r²SCAN predicts that glide on (111) with slip vector 1/2[1-10] in Ni1 Si2 (Fm-3m, cubic) (interplanar spacing at the slip plane 1.56 Å, 3% tensile strain normal to the slip plane, work against the constant normal stress included) has a slip vector magnitude of 3.809 angstrom. PBEsol ΔSCF on r2SCAN+rVV10 geometries predicts that a Cl atom (bonded to H, and to W of the surface) of intact adsorbed HCl on clean W(110) surface (θ = 0.88 nm⁻²) (remark: not checked against measurements; at best metastable, as a reacted form is lower) has a ΔBE(Cl 2p3/2) vs. Cl bonded to H in HCl(g) (adsorbate-free surface work function Φ added) of -1.79 eV.